a 4-atom Pt cluster on hydroxylated monoclinic HfO2(-111), with 2.3 terminal OH and 2.3 bridging OH per nm², unreacted with the surface by HSE06+D3(BJ)//r2SCAN+rVV10 (remark: the same calculation in r2SCAN+rVV10 missed its lab check) -> energy change on going from the flat-lying to the heaped or upright form -0.73 eV
a 4-atom Mn cluster on bare θ-TaN(0001), ending in Ta, unreacted with the surface by PBEsol (remark: the same calculation in r2SCAN+rVV10 missed its lab check) -> energy change on going from the flat-lying to the heaped or upright form 1.45 eV
a 6-atom Mn cluster on bare C54-TiSi2(001), unreacted with the surface by r2SCAN+rVV10 (remark: this method missed its lab check; rests on an intact structure that is metastable against reacting with the surface; the program warned about an electronic state; the thin slab distorts; the surface is metastable, as it has a lower form) -> energy change on going from the flat-lying to the heaped or upright form 0.45 eV
a 5-atom Ti cluster on bare CoSi2(111), ending in a Si-Co-Si trilayer, unreacted with the surface by RPBE (remark: the same calculation in r2SCAN+rVV10 missed its lab check; a larger cell may hold a lower, longer shape; the flat form may be barely stable, or a saddle; the flat form isn't level) -> energy change on going from the flat-lying to the heaped or upright form 2.55 eV
adsorbed Au 2-mer on clean rutile-type TiO2(110), no reaction with the surface by PBEsol (remark: the same calculation in r2SCAN+rVV10 missed its lab check; depends on the slab's thickness) -> energy change on going from the flat-lying to the heaped or upright form 0.72 eV
Fe_5 cluster on α-cristobalite SiO2(101) with 4.9 single silanols per nm², no reaction with the surface by PBEsol (remark: the same calculation in r2SCAN+rVV10 missed its lab check; may include a change of the surface itself; rests on an intact structure that is metastable against reacting with the surface; the flat form may be barely stable, or a saddle; the flat form isn't level) -> energy change on going from the flat-lying to the heaped or upright form -1.74 eV
Ta_5 cluster on the clean RuAl(110) surface, no reaction with the surface by PBEsol (remark: the same calculation in r2SCAN+rVV10 missed its lab check) -> energy change on going from the flat-lying to the heaped or upright form 0.58 eV
Mn_2 on F-terminated TiN(111), F filling every site of the next N layer, no reaction with the surface by PBEsol (remark: the same calculation in r2SCAN+rVV10 missed its lab check; its magnetic state differs between methods; an idealized termination) -> energy change on going from the flat-lying to the heaped or upright form -0.02 eV
Sb_3 cluster on the clean GaAs(110) surface, no reaction with the surface by rev-vdW-DF2 (remark: the same calculation in r2SCAN+rVV10 missed its lab check) -> energy change on going from the flat-lying to the heaped or upright form 0.62 eV
a 5-atom Zn cluster on monolayer MoTe2, unreacted with the surface by PBEsol (remark: the same calculation in r2SCAN+rVV10 missed its lab check) -> energy change on going from the flat-lying to the heaped or upright form 0.19 eV
cluster of 4 Re atoms on a 1L h-BN sheet, no reaction with the surface by HSE06+D3(BJ)//r2SCAN+rVV10 (remark: the same calculation in r2SCAN+rVV10 missed its lab check; the flat form isn't level) -> energy change on going from the flat-lying to the heaped or upright form 0.28 eV
6-atom Sn cluster adsorbed on H-passivated Si(100)-2×1, one H bonded to every dimer atom, no reaction with the surface by PBEsol (remark: the same calculation in r2SCAN+rVV10 missed its lab check) -> energy change on going from the flat-lying to the heaped or upright form -1.97 eV
4-atom manganese cluster supported on monolayer HfS2 in the 1T phase, no reaction with the surface by HSE06+D3(BJ)//r2SCAN+rVV10 (remark: the same calculation in r2SCAN+rVV10 missed its lab check; the program warned about an electronic state; its magnetic state differs between methods; the flat form isn't level) -> energy change on going from the flat-lying to the heaped or upright form -0.40 eV